Simulation summary

With rev-vdW-DF2, we obtain for adsorbed H2Se on clean NiAl(110) (undissociated, 1.08 molecules/nm²) (remark: at best metastable, as a reacted form is lower in r2SCAN+rVV10) a shortest bond from adsorbate Se to surface Ni of 2.44 Å.